Calculated properties

## amorphous Al$_{2}$O$_{3}$ surface with an OH density of 7.2 nm⁻², reaction O-H* + GaCl3 → O-GaCl2* + HCl, 1.11 nm² supercell
HSE06-D3(BJ)//r2SCAN+rVV10 results
remark: r2SCAN+rVV10 missed its lab check on barriers; one patch of a glass that a learned potential made; other bonds change too; the saddle covers only part of the step; the slab has a lower form
transition-state energy (relative to the separated reactants): -0.99 eV

## Ru(0001) (clean surface), reaction Hf(OtBu)4 → Hf(OtBu)3* + OtBu* (Hf(OtBu)4 = tetrakis(tert-butoxo)hafnium) at a full inhibitor layer of butanethiol (bound by BuSH → C4H9S* + ½ H2; 5.7 per nm²), less one molecule per cell,, 1.57 nm² supercell
optB88-vdW//r2SCAN+rVV10 results
remark: not checked against measurements; from a constrained structure, not a true saddle; the inhibitors move aside, over an unknown barrier
transition-state energy (relative to the separated reactants): 5.47 eV
activation barrier (from the adsorbed state): 6.62 eV
shift of the transition-state energy by the inhibitor (inhibited less uninhibited surface, each at its best site): 7.40 eV

## amorphous SiO$_{2}$ surface with an OH density of 4.1 nm⁻², reaction O-H* + Ru(chd)(CO)3 → O-Ru(CO)3(chd·H)* (Ru(chd)(CO)3 = tricarbonyl(1,3-cyclohexadiene)ruthenium) at a full inhibitor layer of bis(dimethylamino)dimethylsilane (bound by SiMe2(NMe2)2 + H* → SiC4H12N* + C2H7N; 2.1 per nm²), 1.45 nm² supercell
rev-vdW-DF2//r2SCAN+rVV10 results
remark: not checked against measurements; from a constrained structure, not a true saddle; one patch of a glass that a learned potential made; the slab has a lower form
transition-state energy (relative to the separated reactants): 4.02 eV
activation barrier (from the adsorbed state): 4.70 eV
shift of the transition-state energy by the inhibitor (inhibited less uninhibited surface, each at its best site): 4.06 eV

## amorphous Si3N4 with 4.3 NH2 and 4.3 NH per nm², reaction N-H* + Ru(tmm)(CO)3 → N-Ru(CO)3(tmm·H)* (Ru(tmm)(CO)3 = tricarbonyl(trimethylenemethane)ruthenium) at a full inhibitor layer of butyltrihydroxysilane (bound by Si(nBu)(OH)3 + NH2* → SiC4H11O3* + NH3; 3.4 per nm²), less one molecule per cell,, 1.16 nm² cell
rev-vdW-DF2//r2SCAN+rVV10 results
remark: not checked against measurements; its edge-sharing tetrahedra may be unusually reactive; one patch of a glass that a learned potential made; the reference layer relaxed to a lower form; the slab has a lower form
transition-state energy (relative to the separated reactants): 1.48 eV
activation barrier (from the adsorbed state): 2.11 eV
shift of the transition-state energy by the inhibitor (inhibited less uninhibited surface, each at its best site): 1.09 eV
reaction energy (from the separated reactants to the adsorbed products): 0.88 eV

## amorphous HfO2, reaction Hf-O + H2O → Hf-OH + H-O of one molecule with one Hf-O bond, at one 2.08 Å bond picked for a low transition state, with the attacked Hf bonded to 6 O, and the leaving O to 3 Hf at angles of 106° and 147° to the bond
rev-vdW-DF2 on r2SCAN+rVV10 geometries results
remark: barely checked against measurements; a learned potential made the glass; other bonds change too; probably about 0.2 eV too low, to judge by coupled cluster on molecules; the search is unsure in glasses with a metal; the attacked bond doesn't fully break
transition-state energy (relative to the free gas and the empty glass): -0.50 eV
activation barrier (from the molecule's lowest state beside the bond): 0.59 eV

## W(110) (clean surface), reaction HfCp(NMe2)3 → C11H22HfN3* + H* (by C-H scission; HfCp(NMe2)3 = (cyclopentadienyl)tris(dimethylamido)hafnium) at a full inhibitor layer of butanethiol (bound by BuSH → C4H9* + S* + ½ H2; 2.7 per nm²), less one molecule per cell,, 1.48 nm² supercell
rev-vdW-DF2//r2SCAN+rVV10 results
remark: not checked against measurements; an unconfirmed saddle
transition-state energy (relative to the separated reactants): -0.76 eV
activation barrier (from the adsorbed state): 0.36 eV
shift of the transition-state energy by the inhibitor (inhibited less uninhibited surface, each at its best site): 1.91 eV